DFT results

* tetragonal magnesium zinc manganese sulfide MgZn2MnS4 (space group I-42m): r2SCAN and HSE06 largest ωLO among the polar modes 393 cm-1
* orthorhombic Nd2SiO4Se (space group Pbcm): r2SCAN average energy of the polar longitudinal-optic modes 36 meV